Formula & Symmetry & Theory & Result \\
\hline
CsFeNpS$_{3}$ & Cmcm, No. 63 & r²SCAN+rVV10 & sizes of spin moments (with spin-orbit coupling, Fe) 3.14 μB; sizes of spin moments (with spin-orbit coupling, Np) 3.21 μB; net spin moment (with spin-orbit coupling) 0.12 μB per formula unit \\
VIrGa & Cmcm & r2SCAN meta-GGA & sizes of spin moments (with spin-orbit coupling, V) 1.13 μB \\
Rh$_{2}$Pd$_{4}$Pt$_{5}$ & C2/m, No. 12 & r2SCAN meta-GGA & sizes of spin moments (with spin-orbit coupling, Rh) 1.15 μB; sizes of spin moments (with spin-orbit coupling, Pd) 0.33 μB; net spin moment (with spin-orbit coupling) 5.35 μB per formula unit \\
Ac$_{2}$NpO$_{6}$ & Pnnm, No. 58 & r²SCAN+U & sizes of spin moments (with spin-orbit coupling, Np) 0.94 μB; net spin moment (with spin-orbit coupling) 0.95 μB per formula unit \\
CuIn$_{2}$PuO$_{8}$ & P$\bar{1}$, No. 2 & r²SCAN+U & sizes of spin moments (with spin-orbit coupling, Pu) 0.94 μB \\
Hf$_{6}$MnSi$_{2}$ & P$\bar{6}$2m, No. 189 & r2SCAN meta-GGA & sizes of spin moments (with spin-orbit coupling, Mn) 2.47 μB; net spin moment (with spin-orbit coupling) 2.40 μB per formula unit \\
CsWH$_{2}$F$_{8}$ & P$\bar{1}$, No. 2 & r²SCAN+U & sizes of spin moments (with spin-orbit coupling, W) 0.41 μB; net spin moment (with spin-orbit coupling) 0.97 μB per formula unit \\
B1 CeSb & - & r²SCAN+rVV10 & sizes of spin moments (with spin-orbit coupling, Ce) 1.01 μB \\
CrPd$_{15}$Sn$_{4}$ & P4/mmm, No. 123 & r2SCAN meta-GGA & sizes of spin moments (with spin-orbit coupling, Cr) 3.38 μB \\
Na$_{2}$NpTaN$_{4}$ & P2/m, No. 10 & r2SCAN meta-GGA & sizes of spin moments (with spin-orbit coupling, Np) 1.56 μB \\
Mn$_{3}$Pd$_{12}$Pt & P4/mmm, No. 123 & r2SCAN meta-GGA & sizes of spin moments (with spin-orbit coupling, Mn) 4.18 μB; sizes of spin moments (with spin-orbit coupling, Pd) 0.23 μB; sizes of spin moments (with spin-orbit coupling, Pt) 0.14 μB; net spin moment (with spin-orbit coupling) 15.48 μB per formula unit \\
RbEu2I5 & P21/c & r²SCAN+rVV10 & sizes of spin moments (with spin-orbit coupling, Eu) 6.92 μB; net spin moment (with spin-orbit coupling) 13.96 μB per formula unit \\
Ac2Cs2Se6U & C2/m & r²SCAN+rVV10 & sizes of spin moments (with spin-orbit coupling, U) 1.86 μB; net spin moment (with spin-orbit coupling) 1.89 μB per formula unit \\
PdAuF5 & C2/c & r2SCAN meta-GGA & sizes of spin moments (with spin-orbit coupling, Pd) 0.51 μB; sizes of spin moments (with spin-orbit coupling, Au) 0.32 μB \\
K2CeUS4 & P2/m & r²SCAN+rVV10 & sizes of spin moments (with spin-orbit coupling, Ce) 1.04 μB; sizes of spin moments (with spin-orbit coupling, U) 2.40 μB; net spin moment (with spin-orbit coupling) 3.88 μB per formula unit \\
Na$_{3}$AcPu$_{2}$S$_{6}$ & C2/m, No. 12 & r2SCAN meta-GGA & sizes of spin moments (with spin-orbit coupling, Pu) 4.56 μB \\